Computed values

## SiO$_{2}$/Si(110) interface, O dangling bond (backed by one Si) (charge -1; 5.8 Å into the amorphous SiO2 from the interface; nearest its centre are O at 0.0 Å, Si at 1.6 Å and Si at 1.8 Å) in a stack
PBEsol on HSE06 geometries results
remark: atoms' shifts narrowly missed their lab check; one small model of the interface; atoms move off their sites
defect-induced Si 2p core-level binding-energy shift without final-state effects, for an individual atom 3.7 Å from the defect centre: -0.77 eV
defect-induced O 1s core-level binding-energy shift without final-state effects, for an individual atom 3.8 Å from the defect centre: -0.69 eV
defect-induced O 1s core-level binding-energy shift without final-state effects, for an individual atom 3.9 Å from the defect centre: -0.57 eV
defect-induced Si 2p core-level binding-energy shift without final-state effects, for an individual atom 4.0 Å from the defect centre: -0.70 eV
defect-induced O 1s core-level binding-energy shift without final-state effects, for an individual atom 4.0 Å from the defect centre: -0.59 eV

## SiO$_{2}$/4H-SiC stack with (0001) and (000-1) interfaces, interstitial C (charge 0; 2.2 Å into the amorphous SiO2 from the interface at the C face (000-1) of 4H-SiC; nearest its centre are C at 0.0 Å, O at 1.2 Å and Si at 1.9 Å) in a stack
PBEsol on HSE06 geometries results
remark: atoms' shifts narrowly missed their lab check; one small model of the interface; atoms move off their sites
defect-induced Si 2p core-level binding-energy shift without final-state effects, for an individual atom 3.5 Å from the defect centre: 0.09 eV
defect-induced O 1s core-level binding-energy shift without final-state effects, for an individual atom 3.8 Å from the defect centre: 0.01 eV